Simulation summary

With OFR2, we obtain for L12 Fe3Ga (space group Pm-3m) (+1% uniaxial strain along [110]) a density of states within about 0.2 eV of the Fermi level of 0.438 states/eV per atom, a mean Fermi velocity of 3.020 10⁵ m/s, a spin polarisation near the Fermi level of -34.36 %, a largest spin moment on one atom of 2.411 μB, an energy relative to the unstrained cell of 0.471 meV/atom and a uniaxial stress, positive in tension of 1.141 GPa. As measured, unstrained Fe3Ga (Fm-3m) has an ordered moment of 2.18 μB (for Fe, 298 K, site D).